Computed values

clean W(110) surface, surface W atom (bonded to H and 10 W, and to C of the adsorbate; level with the adsorbate-free surface's top heavy atom; one of 2 alike) beside the adsorbed product of the step NMe2* → MeN=CH2* + H* (earlier: NMe2 is adsorbed alone), coverage 0.88 per nm² by r²SCAN+rVV10 (remark: the product may have lower forms) → tungsten–hydrogen bond length 2.04 Å, lower end of the W–W bond-length range 2.68 Å, longest W–W bond length 3.28 Å, distance from surface W to the bonded C atom of the adsorbate 2.25 Å